According to r2SCAN+rVV10, InTeI (Pmn21) has a calculated band gap of 1.85 eV. According to r2SCAN+U, monoclinic NaNi$_3$O$_6$ (C2/m, no. 12) has a density of 4.27 g/cm³ and an energy above competing phases of 28 meV/atom. According to DFT (r2SCAN), trigonal Li$_2$CaYbBi$_2$ (P$\bar{3}$m1, no. 164) has a magnetic moment of 0.00 μB per atom. According to DFT-PBE, Ta4WGe3B (P-31m) has a volume of 15.2 Å³ per atom.